Computed values

Within r2SCAN+U, Li2Fe3VO8 in R-3m is found to have a calculated smallest direct band-gap energy E_g,dir of 1.41 eV.

Within r2SCAN+U+rVV10, Rb2MnSnI6 in R-3 is found to have a calculated smallest direct band-gap energy E_g,dir of 2.10 eV and a calculated E_g^SOC of 1.97 eV.

Within DFT-HSE06, Cs3Tl2Cl9 in R-3c is found to have a calculated smallest direct band-gap energy E_g,dir of 3.40 eV, a calculated E_g^SOC of 3.38 eV and a calculated smallest direct gap including spin–orbit coupling (SOC) of 3.38 eV.

Within DFT-HSE06, K2InVCl6 in P-1 is found to have a calculated smallest direct band-gap energy E_g,dir of 1.73 eV.

Within DFT-HSE06, RbCr2F12 in P1 is found to have a calculated smallest direct band-gap energy E_g,dir of 0.10 eV.

Within DFT-HSE06, Na4Ba3P4 in Immm is found to have a calculated smallest direct band-gap energy E_g,dir of 1.07 eV and a calculated E_g^SOC of 0.91 eV.

C11H8Cl2N2OZn in C2/c was studied in r2SCAN+rVV10, where its calculated smallest direct band-gap energy E_g,dir equals 3.00 eV.

Fr2PuF6 in P-3m1 was studied in r2SCAN+U, where its calculated smallest direct band-gap energy E_g,dir equals 2.26 eV and its calculated E_g^SOC equals 2.03 eV.

Within DFT-HSE06, MnOSe in Pnma is found to have a calculated smallest direct band-gap energy E_g,dir of 1.16 eV.

La(SeO3)F in P21/c was studied in DFT-HSE06, where its calculated smallest direct band-gap energy E_g,dir equals 5.97 eV and its calculated E_g^SOC equals 5.84 eV.

Within r2SCAN+U, Li4TiF7 in Imm2 is found to have a calculated smallest direct band-gap energy E_g,dir of 2.01 eV.

Within r2SCAN+rVV10, C4H11NO4 in Pca21 is found to have a calculated smallest direct band-gap energy E_g,dir of 5.22 eV.